First-principles data

Q: What does PBE+D3(BJ) give for CdHgSeTe in P3m1, #156?
A: The formation energy is -0.29 eV per atom.

Task: estimate the SevenNet-l3i5 (machine-learned potential) result for a sheet of As2Se3.
Answer: formation energy -0.11 eV per atom

Task: estimate the DFT (PBEsol) result for ordered HfGa0.75Al0.25 in Pmmm, #47.
Answer: formation energy -0.42 eV per atom

Q: What does DFT (PBE) give for Sn2ZnS2Se in P3m1?
A: The formation energy is -0.42 eV per atom.

When CuSe (α, P63/mmc) is measured, the formation enthalpy is -39.5 kJ/mol (298.15 K, direct synthesis calorimetry).
Q: What does PBEsol+D3(BJ) give for CuSe (copper monoselenide) in P63/mmc, #194 (started as NiAs type) (remark: doubtful: it includes the strain energy of another functional's geometry)?
A: The formation energy is -0.06 eV per atom.

Q: What does PW91 give for HfVN2 in P4/mmm (remark: doubtful: it includes the strain energy of another functional's geometry)?
A: The formation energy is -1.53 eV per atom.

Task: estimate the PBE+U result for LiCrTiO4 (lithium chromium titanate) in Imma, #74.
Answer: formation energy -2.89 eV per atom

Q: What does DFT (r2SCAN) give for Hf3SnO8 in Pmm2, #25 (remark: doubtful: it includes the strain energy of another functional's geometry)?
A: The formation energy is -3.23 eV per atom.

Task: estimate the PBE+U result for ScCoF5 in Cmcm, #63.
Answer: formation energy -3.37 eV per atom

Q: What does DFT (LDA) give for Ca4Ag2PbBi in R-3m, #166 (remark: doubtful: it includes the strain energy of another functional's geometry)?
A: The formation energy is -0.57 eV per atom.

Task: estimate the SevenNet-l3i5+D3(BJ) (machine-learned potential) result for BiOF in Fddd.
Answer: formation energy -1.90 eV per atom

Q: What does PET-OMAD-S (machine-learned potential) give for a nanosheet of ordered HfS0.5Se1.5?
A: The formation energy is -1.38 eV per atom.

Task: estimate the PW91 result for ZnCdSn2O6 in Cm, #8 (remark: doubtful: it includes the strain energy of another functional's geometry).
Answer: formation energy -1.42 eV per atom

Task: estimate the DFT (PBE) result for ordered Ta0.5Nb0.5P in Cc, #9 (remark: doubtful: it includes the strain energy of another functional's geometry).
Answer: formation energy -1.00 eV per atom

Task: estimate the DFT (LDA) result for SnPbSi14 in P-42m, #111.
Answer: formation energy 0.11 eV per atom

Task: estimate the SevenNet-0 (machine-learned potential) result for ordered Ta0.5Nb0.5C in Imm2, #44.
Answer: formation energy -0.21 eV per atom

Task: estimate the SevenNet-0 (machine-learned potential) result for ordered Ga0.5Al0.5Sb in P3m1, #156.
Answer: formation energy -0.17 eV per atom

Measurements on WO3 (P21/c) find a formation enthalpy of -843.4 kJ/mol, or -2.185 eV/atom.
Task: estimate the DFT (PBEsol) result for WO3 (tungstic oxide) in Cmcm, #63.
Answer: formation energy -2.21 eV per atom

As measured, SiC (cubic, beta, F-43m) has a formation enthalpy of -65.3 kJ/mol, or -0.338 eV/atom (298.15 K).
Task: estimate the DFT (PBEsol) result for SiC in R-3m.
Answer: formation energy 0.06 eV per atom

Q: What does DFT (PBE) give for Sr2TiRuO6 in P4/mmm, #123?
A: The formation energy is -2.50 eV per atom.

Task: estimate the DFT (r2SCAN) result for Gd2Pd2Pb in P4/mbm, #127 (remark: doubtful: it includes the strain energy of another functional's geometry).
Answer: formation energy -0.85 eV per atom

Task: estimate the DFT (PBEsol) result for L11 NiCu.
Answer: formation energy 0.01 eV per atom

Task: estimate the PET-OMat-S (machine-learned potential) result for Ga3Al2As4Bi in R3m, #160.
Answer: formation energy -0.27 eV per atom

Task: estimate the optB88-vdW result for Sn2SiGe3 in P3m1, #156 (remark: doubtful: it includes the strain energy of another functional's geometry).
Answer: formation energy 0.11 eV per atom

Task: estimate the DFT (LDA) result for SrMg2CaH8 in P-3m1, #164.
Answer: formation energy -0.37 eV per atom

Task: estimate the DFT (LDA) result for Cd2Sb2O5 in P-3m1 (remark: doubtful: it includes the strain energy of another functional's geometry).
Answer: formation energy -1.13 eV per atom

Q: What does DFT (PBEsol) give for InAuSb2 in P3m1?
A: The formation energy is 0.10 eV per atom.

Task: estimate the DFT (PBE) result for Lu4Ho8Co3Pb2 in I4/mmm.
Answer: formation energy -0.26 eV per atom

Q: What does rev-vdW-DF2 give for Ga4Al4NP7 in Cm, #8 (remark: doubtful: it includes the strain energy of another functional's geometry)?
A: The formation energy is -0.50 eV per atom.

Task: estimate the DFT (PBE) result for KIn2CSb in P4mm, #99.
Answer: formation energy 0.50 eV per atom

Task: estimate the DFT (PBEsol) result for ZrVSe4 in Pc, #7.
Answer: formation energy -0.86 eV per atom

Q: What does PET-OMat-S (machine-learned potential) give for ordered Mg7Al0.5Ga0.5 in Amm2, #38?
A: The formation energy is -0.01 eV per atom.